Calculated properties

Mn at the Σ7 (21-30)[0001] symmetric tilt grain boundary in hcp Ru, substituting on the most compressed Ru site, one solute atom per 0.61 nm² by r²SCAN (remark: this method missed its lab check) → impurity segregation energy with respect to the substitutional position in bulk Ru (negative = attractive) -0.42 eV